DFT results

GeSeS (P-4) by hybrid DFT (HSE06) -> calculated smallest direct gap 2.85 eV